In2AlN2As (P3m1) was studied in DFT-PBEsol, where its density equals 5.909 g/cm³, its mean distance to the nearest neighbour equals 2.101 Å, its lattice constant a equals 3.203 Å, its lattice constant c equals 11.37 Å and its mean distance from the N site to its 4 nearest neighbours equals 2.018 Å.
rhombohedral TaSTe (R3m) was studied in r2SCAN+D3(BJ), where its density equals 8.137 g/cm³, its mean distance to the nearest neighbour equals 2.576 Å, its lattice constant a equals 3.496 Å, its lattice constant c equals 19.70 Å and its mean distance from the Ta site to its 3 nearest neighbours equals 2.468 Å.
InBN2 (Pmm2) was studied in r2SCAN+rVV10, where its density equals 5.182 g/cm³, its mean distance to the nearest neighbour equals 1.596 Å, its lattice constant a equals 2.855 Å, its lattice constant b equals 6.222 Å, its lattice constant c equals 5.542 Å and its mean distance from the In site to its 3 nearest neighbours equals 2.021 Å.
cubic potassium hexahydridoplatinate (Fm-3m) (+1.2% (110) biaxial strain) was studied in DFT-PBE, where its density equals 3.348 g/cm³, its mean distance to the nearest neighbour equals 1.927 Å, its shortest distance from K to its first shell of neighbours equals 2.897 Å, its longest distance from K to its first shell of neighbours equals 2.952 Å and its strain normal to the (110) plane equals -0.874 %.
rock-salt terbium arsenide (-0.5% [110] uniaxial strain) was studied in DFT-PBEsol, where its density equals 8.149 g/cm³, its mean distance to the nearest neighbour equals 2.876 Å, its shortest distance from As to its first shell of neighbours equals 2.876 Å, its longest distance from As to its first shell of neighbours equals 2.880 Å and its mean transverse strain equals 0.135 %.
cubic Mg2CeLa (Fm-3m) (+0.5% (001) biaxial strain) was studied in DFT-PBEsol, where its density equals 4.755 g/cm³, its mean distance to the nearest neighbour equals 3.337 Å, its shortest distance from Mg to its first shell of neighbours equals 3.337 Å, its longest distance from Mg to its first shell of neighbours equals 3.337 Å and its strain normal to the (001) plane equals -0.650 %.
Within DFT-PBE, cubic Sc3SnC (Pm-3m) is found to have a density of 4.729 g/cm³, a mean distance to the nearest neighbour of 2.455 Å, a lattice constant a of 4.535 Å and a mean distance from the Sn site to its 12 nearest neighbours of 3.207 Å. Measurements on it find a = 4.516 Å (cubic antiperovskite).
Within DFT-PBEsol, tetragonal FePdCo2 (I4/mmm) is found to have a density of 9.864 g/cm³, a mean distance to the nearest neighbour of 2.554 Å, a lattice constant a of 3.612 Å, a lattice constant c of 7.230 Å and a mean distance from the Co site to its 12 nearest neighbours of 2.555 Å.
Within DFT (r2SCAN), tetragonal InBP2 (P-4m2) is found to have a density of 4.369 g/cm³, a mean distance to the nearest neighbour of 2.181 Å, a lattice constant a of 3.581 Å, a lattice constant c of 5.561 Å and a mean distance from the In site to its 4 nearest neighbours of 2.485 Å.
monoclinic In2Ga2AlP5 (C2) (C2 ordering) was studied in DFT (r2SCAN), where its density equals 4.084 g/cm³, its mean distance to the nearest neighbour equals 2.412 Å, its lattice constant a equals 5.625 Å, its lattice constant b equals 28.33 Å, its lattice constant c equals 5.623 Å and its β of the conventional cell equals 90.04 °.
Within PBE+D3(BJ), trigonal ordered NbS0.5Se1.5 (P3m1) is found to have a density of 6.107 g/cm³, a mean distance to the nearest neighbour of 2.551 Å, a lattice constant a of 3.393 Å, a lattice constant c of 12.40 Å and a mean distance from the Nb site to its 6 nearest neighbours of 2.563 Å.
Within DFT-PBEsol, rhombohedral Hf3W2N5 (R-3m) is found to have a density of 15.05 g/cm³, a mean distance to the nearest neighbour of 2.201 Å, a lattice constant a of 3.144 Å, a lattice constant c of 37.63 Å and a mean distance from the W site to its 6 nearest neighbours of 2.189 Å.